DFT results

formula & symmetry & system & functional & mean outward shift of the defect site's first shell of neighbours [Å] & largest shift of a host atom [Å] \\
\hline
La2MnIr3 & R-3m & neutral La-on-Mn antisite, 24-atom cell & r2SCAN & 0.116 & 0.118 \\
Hf-Pt-Ga compound HfPt$_{6}$Ga & P4/mmm & V$_{Hf}^{0}$, 32 atoms per supercell & r2SCAN & -0.022 & 0.061 \\
Hf$_{3}$Ta$_{2}$NbC$_{6}$ (hafnium tantalum niobium carbide) & P$\bar{1}$ & V$_{C}^{0}$ (next to 3 Hf, 2 Nb and 1 Ta), 24 atoms per supercell & r2SCAN & 0.064 & 0.098 \\
Pd$_{5}$SnGe (palladium tin germanide) & P4/mmm & Sn$_{Pd}^{0}$ (12-fold site), 28 atoms per supercell & r2SCAN & 0.031 & 0.166 \\
CaLa2Zn & P4/mmm & neutral La vacancy, 32-atom cell & r2SCAN & -0.052 & 0.231 \\
isokite (CaMgPO$_{4}$F) & - & V$_{Mg}^{0}$, 48 atoms per supercell & r2SCAN & 0.122 & 0.384 \\
CsCo3O6 & C2/m & neutral Co vacancy (site 2 of 2), 30-atom cell & r2SCAN & 0.176 & 0.251 \\
In$_{2}$Ga$_{2}$As$_{3}$Sb & Pmm2 & Sb$_{Ga}^{0}$ (next to 2 As and 2 Sb), 32 atoms per supercell & r2SCAN & 0.208 & 0.431 \\
Ta3NbP4 & Pmm2 & neutral P vacancy (site 2 of 4), 32-atom cell & r2SCAN & 0.029 & 0.075 \\
Sr$_{2}$Mg$_{4}$InGe$_{3}$ (strontium magnesium indium germanide) & P$\bar{4}$m2 & Mg$_{Ge}^{0}$ (4-fold site), 30 atoms per supercell & r2SCAN & 0.157 & 0.180 \\
Al2PAs & P3m1 & neutral As vacancy (site 4 of 4), 64-atom cell & r2SCAN & -0.172 & 0.269 \\
InGa$_{2}$Al$_{2}$P$_{5}$ (indium gallium aluminum phosphide) & I$\bar{4}$m2 & V$_{P}^{0}$ (next to 2 Al and 2 Ga), 30 atoms per supercell & r2SCAN & -0.137 & 0.557 \\
K$_{2}$SrCd$_{2}$O$_{4}$ (potassium strontium cadmium oxide) & C2/m & Sr$_{Cd}^{0}$, 27 atoms per supercell & HSE06 & 0.102 & 0.231 \\
CaLa2CoO6 & R-3 & neutral Ca-on-La antisite, 30-atom cell & r2SCAN & -0.011 & 0.094 \\
Ti$_{4}$Si$_{2}$CN & P$\bar{3}$m1 & V$_{N}^{0}$, 32 atoms per supercell & r2SCAN & 0.048 & 0.048 \\
GaAlNP & P3m1 & P$_{N}^{0}$, 36 atoms per supercell & r2SCAN & 0.279 & 0.327 \\
Nb-Rh-Cu compound NbRh$_{2}$Cu & P4/mmm & V$_{Cu}^{0}$, 32 atoms per supercell & r2SCAN & -0.029 & 0.068 \\
CdSnSiO$_{5}$ & C2/c & Si$_{Sn}^{0}$, 48 atoms per supercell & HSE06 & -0.216 & 0.263 \\
InGa$_{4}$Al$_{3}$N$_{8}$ (indium gallium aluminum nitride) & P3m1 & V$_{Al}^{0}$ (site 1 of 3), 48 atoms per supercell & r2SCAN & 0.291 & 0.314 \\
Y2Au2Si3 & P21/m & neutral Si vacancy (3-fold site), 28-atom cell & r2SCAN & -0.183 & 0.292 \\
Mn$_{3}$GaVSe$_{8}$ (manganese gallium vanadium selenide) & R3m & Ga$_{Mn}^{0}$, 26 atoms per supercell & r2SCAN & 0.027 & 0.151 \\
Ta$_{2}$NbCN$_{2}$ & Cm & V$_{N}^{0}$ (next to 4 Nb and 2 Ta), 36 atoms per supercell & r2SCAN & 0.034 & 0.052 \\
Mg-Sc-Au compound MgScAu$_{2}$ & Fm$\bar{3}$m & Mg$_{Au}^{0}$, 64 atoms per supercell & r2SCAN & 0.088 & 0.167 \\
Ru-Au-Zn compound RuAuZn$_{2}$ & P4/mmm & Zn$_{Au}^{0}$, 32 atoms per supercell & r2SCAN & -0.029 & 0.078 \\
Hf$_{2}$Rh$_{6}$C (hafnium rhodium carbide) & Fm$\bar{3}$m & V$_{C}^{0}$, 36 atoms per supercell & r2SCAN & -0.032 & 0.077 \\
Zn2V3O8 & C2/m & neutral V-on-Zn antisite, 26-atom cell & r2SCAN & -0.128 & 0.159 \\
Sc$_{2}$AlSi$_{2}$ (scandium aluminum silicide) & Immm & V$_{Al}^{0}$, 40 atoms per supercell & r2SCAN & -0.105 & 0.110 \\
Mg$_{2}$Pt$_{3}$Si (magnesium platinum silicide) & R$\bar{3}$m & Pt$_{Mg}^{0}$, 24 atoms per supercell & r2SCAN & -0.033 & 0.317 \\
TaNb$_{7}$P$_{8}$ (tantalum niobium phosphide) & Amm2 & V$_{Nb}^{0}$ (site 4 of 5), 32 atoms per supercell & r2SCAN & -0.013 & 0.064 \\
Mo$_{3}$S$_{3}$Br & R$\bar{3}$ & V$_{S}^{0}$, 28 atoms per supercell & r2SCAN & 0.041 & 0.104 \\
Cs$_{2}$OsCl$_{4}$Br$_{2}$ & I4/mmm & Cl$_{Br}^{0}$, 36 atoms per supercell & PBEsol & 0.008 & 0.038 \\
Fr$_{4}$AuBr$_{3}$ (francium gold bromide) & Cmmm & V$_{Br}^{0}$ (site 2 of 2), 32 atoms per supercell & HSE06 & 0.047 & 0.058 \\